Calculated properties

compound & space group & system & measured & theory & formation energy [eV/atom] \\
\hline
Ta$_{2}$BeSb$_{2}$O$_{9}$ & C2/c & - & - & r2SCAN meta-GGA & -2.5 \\
Al$_{2}$CoFe & P4/mmm & - & - & r2SCAN meta-GGA & -0.3 \\
Ge$_{5}$Sb$_{2}$Te$_{5}$ & P3m1 & - & - & r2SCAN meta-GGA & 0.0 \\
germanium(IV) sulfide (GeS$_{2}$) & I2$_{1}$2$_{1}$2$_{1}$ & - & GeS2 (phase not stated): formation enthalpy -125.4 kJ/mol, or -0.4332 eV/atom (298 K) & r²SCAN+rVV10 & -0.4 \\
Bi$_{2}$Zr & Pnnm & - & - & r²SCAN+rVV10 & -0.4 \\
Ta$_{2}$Cd$_{4}$O$_{9}$ & P-3c1 & - & - & r2SCAN meta-GGA & -2.1 \\
Nb$_{2}$TaN$_{3}$ & P-6 & - & - & r2SCAN meta-GGA & -1.4 \\
CuBiS$_{2}$ & P3m1 & - & CuBiS2 (Pnma): formation enthalpy -138.2 kJ/mol (298 K, EMF) & r2SCAN meta-GGA & -0.3 \\
SnZn$_{8}$S$_{8}$Cl$_{4}$ & P-42m & - & - & r²SCAN+rVV10 & -1.0 \\
dibismuth trimolybdenum dodecaoxide (Bi$_{2}$Mo$_{3}$O$_{12}$) & Pbcn & nonmagnetic calculation & - & r2SCAN meta-GGA & -1.9 \\
TiThYKO$_{6}$ & P4/nmm & - & - & r²SCAN+rVV10 & -3.6 \\
Sr$_{2}$CuAs$_{2}$O$_{8}$ & C2/m & - & - & r²SCAN+U & -2.1 \\
Ir$_{15}$Os$_{3}$W$_{14}$ & P1 & - & - & r2SCAN meta-GGA & -0.3 \\
Gd3BiO3 & C2/m & - & - & r2SCAN meta-GGA & -3.0 \\
ZrThBa$_{2}$O$_{6}$ & P2$_{1}$/c & - & - & r2SCAN meta-GGA & -3.6 \\
BaBiO3 & P-1 & - & - & r2SCAN meta-GGA & -1.9 \\
Ir$_{2}$FeMn & Cmcm & - & - & r2SCAN meta-GGA & -0.3 \\
W$_{2}$TeSe$_{3}$ & P6$_{3}$/mmc & - & - & r2SCAN meta-GGA & -0.5 \\
B13C3N12 & P-3m1 & - & - & r²SCANh & -1.2 \\
CdLaAsSe & P3m1 & - & - & r²SCAN+rVV10 & -1.3 \\
BeSe & P42/mnm & - & - & HSE06 hybrid DFT & -0.9 \\
Be(HCO3)2 & C2/c & - & - & r2SCAN meta-GGA & -1.6 \\
HfMgTe$_{3}$ & R-3 & - & - & r²SCAN+rVV10 & -0.9 \\
chromium tantalate (CrTaO$_{4}$) & Pbcn & - & - & r2SCAN meta-GGA & -2.8 \\
CaYGa2As3 & P3m1 & - & - & r²SCAN+rVV10 & -1.0 \\
ScNi4Ge & F-43m & - & - & r2SCAN meta-GGA & -0.3 \\
Sr$_{4}$SbTe$_{2}$Br & I4/mmm & - & - & r²SCAN+rVV10 & -1.9 \\
AuRe$_{2}$W$_{6}$C$_{7}$ & P-6m2 & - & - & r2SCAN meta-GGA & -0.1 \\
Mg15Te4Se11 & P-3m1 & - & - & r2SCAN meta-GGA & -1.3 \\
Zr$_{6}$Cu$_{4}$N$_{6}$Se$_{5}$ & R-3m & - & - & r2SCAN meta-GGA & -1.3 \\
Ca5LaCu16Al7 & I4mm & - & - & r2SCAN meta-GGA & -0.2 \\
Sn$_{2}$Pd$_{3}$Ge & P2$_{1}$/c & - & - & r2SCAN meta-GGA & -0.5 \\